Si, Pt_Si–Bi_Si complex, net spin 1 μB at charge 0 and 0 μB at charge -1, in a metastable form at charge -1 by DD-r2SCAN (remark: the spin is unsure; such values missed their lab check) → ΔE_rel at q = 0, initial geometry q = -1 0.07 eV, dimensionless Huang–Rhys coupling constant S for the defect relaxing in charge state 0 from its charge -1 geometry 4.0, effective phonon energy ħΩ in charge state 0, along the 0/-1 configuration coordinate 18 meV, ΔE_rel at q = -1, initial geometry q = 0 0.07 eV, dimensionless Huang–Rhys coupling constant S for the defect relaxing in charge state -1 from its charge 0 geometry 4.0, effective phonon energy ħΩ in charge state -1, along the 0/-1 configuration coordinate 18 meV
AlN, Vac_N–Hf_Al complex, net spin 1 μB at charge -1 and 0 μB at charge -2 by DD-r2SCAN (remark: such values missed their lab check) → ΔE_rel at q = -1, initial geometry q = -2 0.68 eV, dimensionless Huang–Rhys coupling constant S for the defect relaxing in charge state -1 from its charge -2 geometry 11, effective phonon energy ħΩ in charge state -1, along the -1/-2 configuration coordinate 51 meV, ΔE_rel at q = -2, initial geometry q = -1 0.66 eV, dimensionless Huang–Rhys coupling constant S for the defect relaxing in charge state -2 from its charge -1 geometry 11, effective phonon energy ħΩ in charge state -2, along the -1/-2 configuration coordinate 51 meV
4H-SiC [P63mc], Al on C's site, on the quasi-cubic site of C, net spin 0 μB at charge +5 and 1 μB at charge +4 by DD-r2SCAN (remark: it has rearranged away from the named sites; an unsure charge correction; such values missed their lab check) → ΔE_rel at q = +5, initial geometry q = +4 0.45 eV, dimensionless Huang–Rhys coupling constant S for the defect relaxing in charge state +5 from its charge +4 geometry 7.7, effective phonon energy ħΩ in charge state +5, along the +5/+4 configuration coordinate 51 meV, ΔE_rel at q = +4, initial geometry q = +5 0.45 eV, dimensionless Huang–Rhys coupling constant S for the defect relaxing in charge state +4 from its charge +5 geometry 7.7, effective phonon energy ħΩ in charge state +4, along the +5/+4 configuration coordinate 52 meV
sapphire (Al2O3), Ge_Al, net spin 1 μB at charge -2 and 0 μB at charge -3 by r2SCAN meta-GGA (remark: one charge is never the lowest (negative U); such values missed their lab check) → ΔE_rel at q = -2, initial geometry q = -3 1.59 eV, dimensionless Huang–Rhys coupling constant S for the defect relaxing in charge state -2 from its charge -3 geometry 35, effective phonon energy ħΩ in charge state -2, along the -2/-3 configuration coordinate 38 meV, ΔE_rel at q = -3, initial geometry q = -2 1.51 eV, dimensionless Huang–Rhys coupling constant S for the defect relaxing in charge state -3 from its charge -2 geometry 32, effective phonon energy ħΩ in charge state -3, along the -2/-3 configuration coordinate 40 meV